Compound & Symmetry & System & Theory & Conduction band minimum below the vacuum level [eV] \\
\hline
(110)-oriented cubic ferrous disulfide surface & - & S termination above Fe$_{2}$S$_{2}$, from the bulk band edges & hybrid DFT (HSE06) & 4.16 \\
(100)-oriented Ga$_{2}$TiO$_{5}$ surface & Cmcm & Ga$_{2}$TiO$_{5}$ termination above Ga$_{2}$TiO$_{5}$, from the bulk band edges & hybrid DFT (HSE06) & 3.04 \\
CdZnSe2 & Pnma & (015) surface, ending in CdSe over Se, from the bulk band edges & r²SCAN+rVV10 & 4.30 \\
Ag2GaBS4 & I-4 & (101) surface, ending in Ag over S, from the bulk band edges & hybrid DFT (HSE06) & 3.14 \\